According to r²SCAN, NbNiPt (C2/c, monoclinic) (+4.5% biaxial strain in the (001) plane) has a first-shell Pt bond distance (max.) of 2.917 Å and a lattice strain perpendicular to the (001) planes of -3.230 %.